Computed values

- Li2CrV(P2O7)2 (P1): r2SCAN+U volume 11.6 Å³ per atom